According to DFT (r2SCAN), AgBi2PSe2 (I-4m2) has a cell volume per atom of 33 Å3/atom.